r2SCAN+rVV10 with dielectric-dependent hybrid r2SCAN band edges predicts that I-42d CdSiAs2(110) on P-4m2 InGaP2(100) [zincblende (110)] (remark: not checked against measurements) has a valence offset (film less substrate) of 0.19 eV and a conduction offset (film less substrate) of -0.16 eV.

r2SCAN+rVV10 with HSE06 band edges gives a film of orthorhombic P(010) on hexagonal GaN(11-20) a valence offset (film less substrate) of 2.07 eV and a conduction offset (film less substrate) of -0.74 eV.

r2SCAN+rVV10 with HSE06 band edges gives a film of hexagonal WSe2(0001) on orthorhombic Li2PdO2(011) a valence offset (film less substrate) of 0.15 eV and a conduction offset (film less substrate) of -1.68 eV.

r2SCAN+rVV10 with HSE06 band edges predicts that a film of tetragonal SrCu2O2(100) on foordite SnNb2O6(100) has a valence offset (film less substrate) of 0.73 eV and a conduction offset (film less substrate) of 1.34 eV.

r2SCAN+rVV10 with HSE06 band edges gives a film of tetragonal InGaSb2(100) [zincblende (110)] on orthorhombic Rb2S5(001) a valence offset (film less substrate) of 1.93 eV and a conduction offset (film less substrate) of -0.71 eV.

HSE predicts that F-43m InP(100) on I-42d CuAlTe2(001), fit 2 (remark: not checked against measurements) has a valence offset (film less substrate) of -0.84 eV and a conduction offset (film less substrate) of -1.56 eV.

r2SCAN+rVV10 with HSE06 band edges predicts that Cmcm Ta3N5(001) on P21/c Ba2TiO4(10-1) has a valence offset (film less substrate) of 0.95 eV and a conduction offset (film less substrate) of -2.58 eV.

r2SCAN+rVV10 with HSE06 band edges predicts that F-43m SiC(110) on Fm-3m Rb2S(110) has a valence offset (film less substrate) of 0.45 eV and a conduction offset (film less substrate) of -0.29 eV.